When NH2N* dissociation to NHN* + H* at the (10-11) surface of ruthenium is calculated with r2SCAN+rVV10//rev-vdW-DF2 (remark: not checked against measurements), the ΔE_rxn (species adsorbed separately) is -0.82 eV.
We ran optB88-vdW//rev-vdW-DF2 on the reaction Mo(cyclo[C(CHCH3)CHCHCHCHCH])(PhEt)* → Mo(PhEt)* + cyclo[C(CHCH3)CHCHCHCHCH]* on Mo(110) (PhEt: ethylbenzene) (remark: this method puts whole depositions too far uphill) and found that its ΔE_rxn (species adsorbed separately) is -0.59 eV.